Within scalar-relativistic Hartree-Fock, an isolated pair of neutral Mn and Fe atoms (lowest electronic state found, relative to the separate atoms) (remark: not checked against measurements) is found to have an interaction energy (0.5 Å apart) of 1094.1 eV, an interaction energy (0.6 Å apart) of 553.3 eV, an interaction energy (0.7 Å apart) of 300.6 eV, an interaction energy (0.8 Å apart) of 174.8 eV, an interaction energy (0.9 Å apart) of 105.9 eV and an interaction energy (1 Å apart) of 66.56 eV. Within r²SCAN+rVV10, B-substituted Pbca HfO2 (antipolar orthorhombic), B/(all cations) = 6.25%, compensating O vacancy site fraction = 1.56% (relaxed lattice parameters and positions (zero stress), one Hf30B2O63 SQS, no configurational averaging) is found to have an effective coordination number of B of 3.0, a mean bond length of B of 1.389 Å, an effective coordination number of Hf of 6.7, a mean bond length of Hf of 2.126 Å, an effective coordination number of O of 3.1 and a mean bond length of O of 2.052 Å. C segregant at the Ti-terminated Rh(111)/TiN(111) coincidence interface (preferred interstitial site, one solute in every 1.00 nm², 16:13 surface cells coincident, 13.9° twist, TiN lattice strained by -0.4% and -0.4%) was studied in r²SCAN (remark: not checked against measurements; an idealized interface, with no sites tried inside the TiN), where its segregation energy from an interstitial site in bulk Rh (negative if bound) equals -0.79 eV. The reaction [C2H5S]* + Mo(CO)6 → [C2H5S]Mo(CO)5* + CO at a full inhibitor layer of ethanethiol (bound by EtSH + OH* → C2H5S* + H2O; 4.5 per nm²), less one molecule per cell, on amorphous Al2O3 with 7.2 OH per 100 Å² of surface (1.11 nm² supercell, gas pressure 10 Pa) was studied in transition-state theory on optB88-vdW//r²SCAN+rVV10 (remark: not checked against measurements; one patch of a glass that a learned potential made; the slab has a lower form; with estimated vibrations), where its log10 of the net rate per site in s⁻¹, ignoring competing reactions (150 °C) equals -6.3, its log10 of the net rate per site in s⁻¹, ignoring competing reactions (250 °C) equals -5.1 and its log10 of the net rate per site in s⁻¹, ignoring competing reactions (350 °C) equals -4.2. Within PBE0-D3(BJ) on r²SCAN+rVV10 geometries, the reaction Si-F + H2O → Si-OH + HF of one molecule with one Si-F bond in FSG (SiOF) with 7 at.% F (modeled as Si36F8O68) (one site selected for low TS energy, d(Si–F) = 1.58 Å, attacked Si with 1 F and 3 O neighbors, leaving F with 1 Si) (remark: the glass is a bond-switching model) is found to have a computed gap of the cell at Γ (before the molecule comes) of 8.45 eV, a computed gap of the cell at Γ (with the molecule beside it, before it reacts) of 8.06 eV, a computed gap of the cell at Γ (at the transition state) of 8.43 eV and a computed gap of the cell at Γ (in the product) of 8.44 eV. an isolated neutral Ne–Zn atom pair (lowest electronic state found, relative to the separated-atom limit) was studied in scalar-relativistic ωB97M-V (remark: not checked against measurements), where its interaction energy (1 Å apart) equals 48.20 eV, its interaction energy (1.1 Å apart) equals 29.52 eV, its interaction energy (1.2 Å apart) equals 18.37 eV, its interaction energy (1.3 Å apart) equals 11.69 eV, its interaction energy (1.4 Å apart) equals 7.633 eV and its interaction energy (1.5 Å apart) equals 5.124 eV. Randomly distributed substitutional B on Si sites in TiSi2 in Fddd (mean over directions with stationary atoms, defect-to-lattice-site ratio 6.2:100, or 9% of the silicon positions) was studied in PBEsol + Kubo-Greenwood (remark: not checked against measurements), where its residual resistivity equals 19.1 μΩ cm and its residual resistivity per defect concentration equals 3.1 μΩ cm per % of sites. Within DFT-LDA, Hf0.5Zr0.5O2 in the monoclinic P21/c phase with cation-site fractions of 6.25% Gd and 3.12% Si and a compensating O-site vacancy fraction of 1.56% (relaxed lattice parameters and positions (zero stress), one Zr15Hf14Gd2SiO63 SQS, no configurational averaging) (remark: not checked against measurements; 4f levels left out) is found to have a computed band gap (counting any defect levels) of 3.80 eV. Within rev-vdW-DF2, W(NtBu)2(NMe2)2 adsorbed on bare Ru(0001) (molecularly adsorbed at 0.63 per nm²) (remark: the same calculation in r2SCAN+rVV10 missed its lab check; partly dissociated, with a bond stretched by over 18%; at best metastable, as a reacted form is lower in r2SCAN+rVV10) is found to have an adsorption energy (negative if bound) of -3.33 eV. Within r²SCAN + defect scattering theory, Pd on Al's site in Al3Sc in Pm-3m (remark: not checked against measurements) is found to have a residual resistivity in the dilute limit of 11.6 μΩ cm per at.%. Within PBE0-D3(BJ), the gas-phase reaction V(NiPr2)4 → VH(NiPr2)3 + iPrN=CMe2 is found to have a magnitude of the transition state's imaginary frequency of 329 cm-1, a C-H distance in the transition state (breaking bond) of 1.668 Å, a V-N distance in the transition state (breaking bond) of 2.512 Å and a V-H distance in the transition state (forming bond) of 1.683 Å. gaseous RhF3 (name: rhodium trifluoride) was studied in binary-encounter-Bethe (BEB) theory on Hartree-Fock orbitals with an ωB97M-V threshold (remark: not checked against measurements; Hartree-Fock's electronic state may differ from DFT's), where its electron-impact ionization rate coefficient (Maxwellian electrons, kT = 2 eV) equals 1.8e-17 m³/s, its electron-impact ionization rate coefficient (Maxwellian electrons, kT = 3 eV) equals 2.8e-16 m³/s, its electron-impact ionization rate coefficient (Maxwellian electrons, kT = 5 eV) equals 3.3e-15 m³/s and its electron-impact ionization rate coefficient (Maxwellian electrons, kT = 10 eV) equals 2.7e-14 m³/s. An O atom (neighbours Zn at 1.97 Å (which has 4 O), Zn at 2.00 Å (4 O), Zn at 2.02 Å (5 O), In at 2.11 Å (6 O)) in non-crystalline In-Zn oxide of metal composition In:Zn = 1:3 (pristine, quenched model 1) was studied in LAK ΔSCF on r²SCAN geometries (remark: not checked against measurements; a learned potential made the glass), where its core-level O 1s binding-energy shift (relative to its element's mean in the defect-free film) equals 0.07 eV. Within r²SCAN+rVV10, a shorted capacitor of monoclinic (P21/c) ZrO2 (001) between Ti-ended TiN(111) electrodes (8 cation planes thick, clamped to the polar phase's lattice, twofold axis a along the polar phase's long axis, rock-salt TiN strained to fit the film, abrupt single-domain model, at the narrower of its two interfaces) (remark: not checked against measurements; the film reconstructed here) is found to have an areal density of contacts from the film's O to the electrode's Ti of 22.5 per nm², a shortest length of contacts from the film's O to the electrode's Ti of 2.02 Å, a mean length of contacts from the film's O to the electrode's Ti of 2.16 Å, an areal density of contacts from the film's Zr to the electrode's Ti of 23.8 per nm², a shortest length of contacts from the film's Zr to the electrode's Ti of 2.87 Å and a mean length of contacts from the film's Zr to the electrode's Ti of 3.28 Å. Within B3LYP-D4/C-PCM, the first intermediate (IM1) of the aqueous Ga(OH)2(H2O)-PH2 + H3PO4 reaction (Ga–P cleavage, GaP cluster model) (3 further explicit waters, etchant at 1 mol/L, a path on which the metal first binds the new group; at this point: with the bond whole and a new group other than water on the metal) is found to have a Ga-P distance (bond to the leaving group) of 2.323 Å. Co on Ga's site in beta-Ga2O3 in C2/m (charge -1, spin 3/2, on the Ga site with 6 O at a mean 2.00 Å, about Cs symmetry, nucleus: O with 3 Ga at 1.84 to 2.03 Å and 1 Co at 2.09 Å, 2.09 Å from the atom with the most spin, mean of 3 alike) was studied in PBEsol on HSE06 geometries, where its isotropic ¹⁷O hyperfine coupling a equals -12.8 MHz, its axial ¹⁷O hyperfine coupling b (A∥ = a + 2b) equals -3.16 MHz and its net spin on the atom (in its Voronoi cell) equals 0.052 electrons. a rutile (100) TiO2/GeO2 SL (alternating blocks of 1 and 3 cation layers, unstressed cell, P2/m, crystallographic axes of ideal rutile) was studied in GGA-PBEsol (remark: the same calculation in r2SCAN+rVV10 missed its lab check; undoped rutile TiO2 comes out much too soft), where its soft-mode frequency along a equals 270 cm-1, its soft-mode frequency along b equals 245 cm-1, its soft-mode frequency along c equals 91 cm-1, its soft-mode share of the ionic permittivity along a equals 0.54, its soft-mode share of the ionic permittivity along b equals 0.33 and its soft-mode share of the ionic permittivity along c equals 0.76. A C-for-Al substitution (CAl) in 2H-AlN (charge +2, spin 1/2, about Cs symmetry, nucleus: Al with 4 N at 1.88 to 1.90 Å, 3.37 Å from the atom with the most spin) was studied in DD-PBE0 on HSE06 geometries, where its quadrupole coupling eQVzz/h of ²⁷Al equals 1.81 MHz and its net spin on the atom (in its Voronoi cell) equals -0.001 electrons. Within r²SCAN with semicore states, an O atom (bonded to 2 In and 1 Ga at 1.88 to 2.10 Å) in non-crystalline In-Ga oxide of metal composition In:Ga = 3:1 (pristine, quenched model 4) (remark: such values missed their lab check; a learned potential made the glass) is found to have a quadrupole coupling C_Q of ¹⁷O of 6.21 MHz. Within r²SCAN, O interstitial in amorphous In-Ga-Zn-O (In:Ga:Zn = 10:1:1) (peroxo site (q = 0 geometry), O(1)–In 2.09/2.24 Å, O(2)–Zn 2.06 Å, O(2)–In 2.14 Å) (remark: a learned potential made the glass; not checked against measurements, and a related check on crystals missed; one site in one model) is found to have a transition level above valence band (0/-2) of 0.55 eV. the vapor-phase ligand metathesis of TaCl5 with Al(C2H5)3 giving Ta(C2H5)Cl4 and Al(C2H5)2Cl was studied in ωB97M-V//ωB97X-D3(BJ) (remark: not checked against measurements), where its transition-state enthalpy at 298 K (relative to the separated reactants, singlet path, step 2 of 2) equals -75.5 kJ/mol. Within ωB97M-V//r²SCAN+rVV10, PH3 on the fluorinated (001) surface of monoclinic HfO2 carrying 7.6 bridging F atoms per nm² (molecularly adsorbed at 0.95 per nm²) (remark: not checked against measurements; one of several forms of this termination; the surface is metastable, as it has a lower form) is found to have an adsorption energy (negative if bound) of -0.86 eV. Within r²SCAN, an O vacancy binding two H atoms in amorphous In-Zn-O (In:Zn = 5:1) (site-averaged, EF at the CBM, relative to ½O2 and ½H2) (remark: a learned potential made the glass; not checked against measurements) is found to have a formation energy (charge +2) of 1.11 eV and a formation energy (charge 0) of 3.74 eV. Within DD-PBE0 on r²SCAN geometries, interstitial Al in densified vitreous SiO2 (defect charge +1, EF at mid-gap, mean over cells (lowest-energy site in each)) (remark: not checked against measurements; the glass is a bond-switching model) is found to have a solution energy (against a free Al atom) of -3.26 eV.